Simulation summary

Ca(VₓRh₁₋ₓ)₂O₄ (x = 0.25) (Pnma), random solid solution by r2SCAN+U → alloy formation energy relative to the end members 1.7 meV/atom, enthalpic interaction parameter 0.032 eV per shared site, D_calc 6.25 g/cm3, volume expansion relative to Vegard's rule 0.1 %
AsSe₃Si (R3̄) by r2SCAN+rVV10 → exfoliation energy 14.0 meV/Å^2, E_exfol/atom 50 meV/atom, exfoliation energy E_exf referenced to a more stable stacking sequence 15.2 meV/Å^2, single-layer ionization energy (IE) 5.99 eV
(001)-oriented Mg₂O₇Ta₂ surface (P1̄), top layer a half layer of O, then O and Mg, from the bulk band edges by r2SCAN → electron affinity (EA) 3.41 eV
kesterite AgCuSe₄SnZn, Zn on the Cu site (Zn_Cu), optimal growth conditions for forming the defect by r2SCAN+rVV10 with HSE06 band edges → defect formation enthalpy with the Fermi energy at midgap 0.25 eV
BN₃Sr₃ (P4/mmm), Co on the Sr site (Co_Sr), 1a site at (0, 0, 0) by HSE06 → trap level E_t − E_v (2+/0) 0.06 eV, trap depth E_c − E_t (2+/0) 1.27 eV, trap level E_t − E_v (0/-) 1.16 eV, trap depth E_c − E_t (0/-) 0.16 eV
YPO₄ (yttrium phosphate) (P2₁/c), (001)-oriented surface, top layer O, then 2 O, from the bulk band edges by r2SCAN → ionisation energy 8.20 eV
(001)-oriented Br₅KSn₂ surface (I4/mcm), top layer a half layer of Sn₂Br, then 2 Br, from the bulk band edges by HSE06 → ionisation energy 6.34 eV
B₅NaO₉Pb (P2₁/c), vacancy on the O sublattice (V_O), 4e site (0.43, 0.63, 0.73) by r2SCAN with HSE06 band edges (remark: further charges may be stable) → ZPL (e⁻ capture at q = +1) 3.10 eV, Franck–Condon relaxation energy on electron trapping by the +1 charge state 2.88 eV, mean energy of the phonons coupled to electron capture by a center of charge +1 23 meV, S (Huang–Rhys, lower bound) for e⁻ capture at q = +1 123.2, classical CC-diagram barrier to nonradiative electron trapping by a defect of charge +1 0.00 eV
MgSiSr (Pnma), Mg_Sr + Sr_Mg antisite pair, charge: 0 by r2SCAN → formation energy of a pair of neighbouring anti-site defects 1.69 eV
sapphire (alumina), C on the O site neighboring a Cu interstitial (C_O–Cuᵢ) by PBE0 (remark: the host may rearrange around C_O–Cu_i(-3); the host may rearrange around Cu_i(-1); a level of C_O–Cu_i may be missing) → binding energy E_b (positive = bound) for (C_O–Cuᵢ)[3-] from C_O[2-] + Cuᵢ[-] 0.90 eV
NaAgZnF4 (Imma), interstitial H, in the growth that favours it most by r2SCAN with HSE06 band edges → defect formation enthalpy with the Fermi energy at midgap 1.55 eV
Hg₂P₂O₇·2H₂O (P1̄), Li on the Hg site (Li_Hg), 2i site at (0.19, 0.23, 0.02) by HSE06 (remark: further charges may be stable) → trap level E_t − E_v (0/-) 0.66 eV, trap depth E_c − E_t (0/-) 3.11 eV